Computed values

Crystal & System & Method & Remark & Si-N bond length (min) [Å] & Longest Si-N bond distance [Å] & Surface–adsorbate Si–N bond length [Å] \\
\hline
beta-Si$_3$N$_4$ (0001) (clean surface) & surface Si atom (bonded to 3 N, and to N of the adsorbate; 0.3 Å below the adsorbate-free surface's top heavy atom) beside intact adsorbed N2O, 0.67 nm⁻² coverage & r2SCAN+rVV10 & the surface is metastable, as it has a lower form & 1.61 & 1.81 & 2.16 \\